Compound	Space group	System	expt.	Method	Remark	Result
Mg2CdZnO4	C2/m	-	-	HSE06@PBE	-	calculated band gap 3.54 eV
Ta2ZnSn	Pmmm	+1.6% biaxial strain in the (001) plane, other dimensions held	-	DFT (PBE)	-	density of states within about 0.2 eV of the Fermi level 0.552 states/eV per atom; energy relative to the unstrained cell 9.640 meV/atom; mean in-plane stress, positive in tension 5.235 GPa
La2Mn2N3Cl3	P-6m2	-	-	HSE06 hybrid DFT	-	magnetic moment 0.80 μB per atom
B6N5Sb	R32	-	-	rVV10	doubtful	electron effective mass 0.98 electron masses
GaAl7As4Sb4	Cm	+1.5% biaxial strain in the (100) plane	-	HSE06@PBE	-	calculated band gap 1.02 eV
AuAgIn8	C222	-	-	WC	doubtful: it includes the strain energy of another functional's geometry	formation energy -0.05 eV per atom
SnGeBi4Te8	-	two-dimensional structure	-	DFT (PBEsol)	-	lattice constant a 4.325 Å; lattice constant b 7.513 Å; mean distance to the nearest neighbour 3.021 Å; height between the outermost atoms 11.07 Å; shortest distance from Te to its first shell of neighbours 2.990 Å; longest distance from Te to its first shell of neighbours 3.274 Å
TiNbO4	I-4m2	+1.6% uniaxial strain along [110], other dimensions held	-	MACE-MPA-0 (machine-learned potential)	-	energy relative to the unstrained cell 2.318 meV/atom; uniaxial stress, positive in tension 3.633 GPa
InGaAl2N4	P-42m	+1% biaxial strain in the (001) plane, other dimensions held	-	DFT (PBEsol)	-	mean distance to the nearest neighbour 1.958 Å; shortest distance from Al to its first shell of neighbours 1.926 Å; longest distance from Al to its first shell of neighbours 1.926 Å
CaSc2Si2O8	P-3c1	-	-	DFT (PBE)	-	electron effective mass 0.56 electron masses
Y6CoNi	Pmc2_1	-	-	DFT (PBE)	-	largest spin moment on one atom 0.000 μB
LaErPAs	R3m	-	-	DFT (PBE)	doubtful	density of states within about 0.2 eV of the Fermi level 0.885 states/eV per atom; spin polarisation near the Fermi level -66.49 %
fluorite magnesium difluoride	Fm-3m	-2% uniaxial strain along [110]	-	vdW-DF-cx	-	energy relative to the unstrained cell 0.762 meV/atom; uniaxial stress, positive in tension -1.216 GPa
Ga4Al2P5As	Pmm2	-	-	GFN1-xTB (tight binding)	without LO-TO splitting	highest zone-center phonon 398 cm⁻¹
GaAlO3	Pm-3m	on the lattice of InAlO3	-	DFT (PBEsol)	-	bulk modulus 159 GPa
Rb5AgTe3	P-62m	at 2 GPa	-	DFT (PBEsol)	-	hole mass (harmonic mean over directions) 1.345 m_e
hexagonal dinickel phosphide	-	-	-	r2SCAN meta-GGA	-	density of states within about 0.2 eV of the Fermi level 0.567 states/eV per atom
IrCo2PdSi4	Pm	-	-	MACE-MPA-0 (machine-learned potential)	-	shear modulus (Hill average) 73.54 GPa; Young's modulus (Hill average) 193.4 GPa
Sr2ZrTiO6	I4/m	-	-	WC	-	calculated smallest direct gap 2.611 eV
SnSb2Te4	-	sheet	-	DFT-LDA	-	mean in-plane Young's modulus of the sheet 84.73 N/m
Ti5CN4	C2/m	-	-	r2SCAN meta-GGA	-	formation energy -1.82 eV per atom
TiAl2	I4/mmm	-	-	DFT (PBE)	-	density of states at the Fermi level 0.501 states/eV per atom; mean Fermi velocity 5.231 10⁵ m/s
beta-tritin tetranitride	-	-	Sn3N4 (γ, spinel, Fd-3m): band gap = 1.6 eV (direct, approximate)	PBE+D3	-	calculated smallest direct gap 0.273 eV
Sc2PbSnO6	R-3	-	-	MACE-MPA-0 (machine-learned potential)	-	bulk modulus 128 GPa